Computed values

hybrid DFT (HSE06) gives an O vacancy (charge +1; the missing O was bonded to 1 In, 1 Ga and 2 Zn; nearest metals Zn at 1.9 Å, Zn at 1.9 Å, Ga at 2.0 Å, In at 2.4 Å and In at 3.3 Å) in amorphous phase of In-Ga-Zn-O with 2:3:1 cation stoichiometry (remark: not checked against measurements; a learned potential made the glass; the structure isn't a minimum in HSE06) a relative energy referenced to the average of the two adjacent charge states (if positive, not stable at any Fermi level) of 0.85 eV.
DFT (r2SCAN) predicts that Ir replacing Mo at the coherent twin interface with (112) twin plane in Mo [Im-3m, #229] has a QTAIM charge of Ir in the site adjacent to the fault plane of -1.36 e, a nearest-neighbor distance of Ir on the site nearest the fault plane of 2.738 Å, a Bader charge on Ir in the bulk-like region far from the fault of -1.38 e, a distance between Ir and its closest neighboring atom, far from the fault of 2.762 Å and a V_rel (far from the fault) of -1.3 Å³.
LC-ωPBE-D3(BJ)/SMD//B3LYP-D4 gives the reaction of Si(OH)3-N(SiH3)2 (SiN cluster model) with liquid water to break the Si-N bond (+3 explicit H2O, pure H2O, direct, no adduct, not the lowest path found) (remark: this method missed its lab check; ωB97M-V's Si-N barriers are far below those from measured etch rates) a ΔG‡ at 25 °C (maximum rise in G from the reactants or any prior minimum) of 113.2 kJ/mol.
DFT (PBEsol) predicts that S substituting for Co at the coincidence interface of Si-terminated CoSi2(111) with N-terminated WC-type TaN(0001) (interfacial solute density of one atom per 0.86 nm², 7:12 surface cells in coincidence at 10.9°, TaN side strained by -2.2% and -2.2%) (remark: not checked against measurements; an idealized interface, with no sites tried inside the TaN; a lower structure may exist; the clean interface may be only metastable) has a solute segregation energy to the energetically preferred site from a substitutional site in bulk CoSi2 (negative if bound) of -1.06 eV.
r2SCAN+rVV10 predicts that trimethyl(pyrrolidino)silane adsorbed on 4H-SiC(0001), with one OH on each top Si atom (molecular adsorption, coverage 1.02 nm⁻²) (remark: an idealized termination) has a Bader charge on the adsorbate (net, positive for electron loss) of 0.05 e and a vacuum-level change caused by the adsorbate of -0.42 eV.
r2SCAN+rVV10 on rescaled rev-vdW-DF2 geometries gives atomic Si on the Ir(100) surface (1.7 Si atoms/nm², most stable site) (remark: the same calculation in rev-vdW-DF2 missed its lab check on pure metals; the real surface reconstructs, unlike this one) an adsorption energy (Si taken from solid Si, negative if exothermic) of -2.46 eV.
r2SCAN+rVV10 gives the reaction GaMe3 → GaMe2* + Me* (dissociative adsorption) on unpassivated a-InGaZnO4 surface (lateral cell size 1.16 nm²) (remark: one patch of a glass that a learned potential made; charges from the smooth valence density) a total Bader charge of the atoms that came from the gas (with the products adsorbed) of 0.30 e.
DD-PBE0 on HSE06 geometries predicts that the (Va(Zn) + Ga(Zn)) complex in ZnO (charge 0, spin 1/2, about C1 symmetry, nucleus: Zn with 4 O at 1.94 to 2.00 Å, 2.0 Å from the atom with the most spin) (remark: the isotropic part lacks core polarization) has an isotropic part of the zinc-67 hyperfine coupling of -19.1 MHz and a ⁶⁷Zn dipolar hyperfine coupling T (A∥ = a_iso + 2T) of -1.86 MHz.
DFT (LDA) gives polar Pca2₁ HfO2 with cation-site Nb and anion-site N fractions of 3.12% and 1.56% respectively (stress-free, Hf31NbO63N SQS supercell, one configuration) (remark: not checked against measurements) a mean optical dielectric constant of 5.28.
CCSD(T)//ωB97X-D3(BJ) predicts that the OsO⁻ + Cl dissociation channel of electron attachment to an isolated OsOCl molecule (remark: not checked against measurements; some of this molecule's thresholds have a large triples correction) has a thermochemical reaction threshold ΔE(0 K) of 2.53 eV.
CCSD(T)//ωB97X-D3(BJ) predicts that gaseous SiF4 (name: silicon tetrafluoride) (remark: not checked against measurements; the ion is at best metastable) has a vertical detachment energy (VDE) of the anion of 2.20 eV.
r2SCAN molecular dynamics gives one impact of a neutral 25 eV Ar atom on bare W(110) (incident along the normal, aimed at a point 0.1 Å from the highest W atom, on a line that passes 0.10 Å from W at the top and 1.48 Å from W 2.1 Å below the top, slab at 0 K, depths below the host's highest atom, negative above it) (remark: one trajectory, not a mean) a total kinetic energy of the slab atoms after 1.2 fs of 0.00 eV, a total kinetic energy of the slab atoms after 7.1 fs of 0.00 eV, a total kinetic energy of the slab atoms after 13 fs of 0.00 eV, a total kinetic energy of the slab atoms after 19 fs of 0.00 eV, a total kinetic energy of the slab atoms after 25.3 fs of 0.22 eV and a total kinetic energy of the slab atoms after 29.6 fs of 3.19 eV.
r2SCAN-D4//ωB97X-D3(BJ) predicts that gaseous PH2(NMe2) (name: (dimethylamino)phosphine) (remark: not checked against measurements) has a vertical ionization energy of 8.48 eV and an adiabatic ionization potential of 7.56 eV.
ωB97M-V//ωB97X-D3(BJ) predicts that gaseous CuH(CH3)Cl (remark: the singlet is spin-contaminated, so the true gap may be twice this; a species has a lower, rearranged form) has a singlet energy relative to the triplet of 12.4 kJ/mol.
DFT (r2SCAN) predicts that wurtzite AlN doped with 16.7% In on the cation sites ((0001) layer biaxially strained by +3%, one Al40In8N48 quasirandom cell, no configurational averaging) (remark: the same calculation in r2SCAN+rVV10 missed its lab check) has an ε_∞ perpendicular to c of 4.69 and an ion-clamped dielectric constant parallel to c of 4.82.
hybrid DFT (HSE06) predicts that a single O2 molecule in an interstitial position in amorphous 1:2 In-Zn oxide (at a site beside a void where it rests at charge 0 as a triplet O2 molecule, with O bonded to no metal, and O bonded to Zn at 2.34 Å, Zn at 2.44 Å, Fermi level at the conduction band minimum, against O2 gas) (remark: a learned potential made the glass; not checked against measurements, and a related check on crystals missed; without dispersion; one site in one model) has an E^f (q = -1) of 0.85 eV and an E^f (q = -2) of 0.61 eV.